| crystal | space group | system | functional | remark | result | experimental value |
|---|---|---|---|---|---|---|
| Al31CeN32 | P-43m | - | r2SCAN meta-GGA | the magnetic order is undecided | largest atomic magnetic moment 0.74 μB; magnetic polarization J 0.02 T; energy by which FM order is favored over the best competing order 0.0 meV per magnetic atom | - |
| In3BiTe2 | I4/mmm | - | r²SCAN+rVV10 | - | bulk elastic modulus 49 GPa | - |
| Ag2BeSiSe2S2 | Pc | - | DD-r²SCANH with spin-orbit coupling | - | DD-r2SCANH minimum direct gap minus fundamental gap 0.00 eV | - |
| Zn2SeS | I-42d | - | r2SCAN meta-GGA | - | heat of formation -0.91 eV/atom | - |
| Zr4Sc2GeSe12 | C2/m | - | r2SCAN meta-GGA | - | calculated density 4.89 g/cm3; energy above the lowest-energy combination of other phases 31 meV per atom; E_coh 4.93 eV/atom | - |
| V3Ni | Pm-3n | double counting: fixed, kelvin: 600 | r²SCAN+DMFT at 600 K with a fixed double counting, paramagnetic | - | paramagnetic DMFT band gap 0.0 eV; mass renormalisation factor within DMFT 1.30; coefficient of the T-linear electronic heat capacity per formula unit in DMFT 15.7 mJ/(mol K²); largest screened local moment along one axis from paramagnetic DMFT 0.24 μB; max. local √⟨m_z²⟩ (DMFT) 1.86 μB | V3Ni (A15, Pm-3n): band gap = 0 eV (a metal, no gap) |
| AlInSi2Se4S2 | C2 | - | r²SCAN+rVV10 | - | net spin moment 0.00 μ_B/atom | - |
| NbTaCs8As2S6(01-1) surface | P1 | - | r²SCAN+rVV10 | - | semilocal IP 2.86 eV; EA (semi-local DFT) 0.79 eV | - |
| WVO5 | P4/n | - | r²SCAN+U+rVV10 | - | heat of formation -2.26 eV/atom | - |
| Ta2Ga9Ca8CsSi6TeO42 | C2 | - | r2SCAN meta-GGA | - | E_ST (electron) 1.14 eV; electron polaron level below the CBM 2.89 eV | - |
| V2O5·H2O | P1 | - | HSE06 hybrid DFT | - | calculated lowest direct bandgap 3.27 eV | - |
| RuIrZn6 | P-3m1 | (0001) surface | r2SCAN meta-GGA | - | surface energy per unit area 1.10 J/m² | - |